Calculated properties

According to hybrid DFT (HSE06), NaLiFe₂Sn₄O₁₂ (C2) has a net magnetic moment μ of 0.00 μ_B/atom.
According to r2SCAN+rVV10, TmGaS₃ (Ama2) (remark: 4f moments left out) has a net magnetic moment μ of 0.00 μ_B/atom.
According to DFT (r2SCAN), GdZnGa (P6₃/mmc) has a net magnetic moment μ of 2.48 μ_B/atom.
According to DFT (r2SCAN), TiCrAs (P6̄2m) has a net magnetic moment μ of 0.70 μ_B/atom.
According to r2SCAN+rVV10, Zn₂Si₂AsP₃ (C2) has a net magnetic moment μ of 0.00 μ_B/atom.
At the DFT (r2SCAN) level, MgTiNi (P4/nmm) shows a net magnetic moment μ of 0.00 μ_B/atom.
At the r2SCAN+rVV10 level, Ga₂GeBi₂ (C2/m) shows a net magnetic moment μ of 0.00 μ_B/atom.
At the DFT (r2SCAN) level, Sc₃RhO₆ (R3̄) shows a net magnetic moment μ of 0.00 μ_B/atom.